DFT results

| crystal | space group | case | theory | calculated Eg^dir [eV] |
|---|---|---|---|---|
| Ga4TeSeS2 | R3m, rhombohedral | - | vdW-DF3-opt2 | 0.206 |
| RbPBr6 | C2/m, monoclinic | +3% biaxial strain parallel to (001), zero out-of-plane strain | TPSSh | 1.532 |
| Cd4HgSe4Te | Imm2, orthorhombic | - | HSE06 | 0.959 |
| Pt2TiSe5Te | Cm, monoclinic | - | HSE06+D3(BJ) | 0.390 |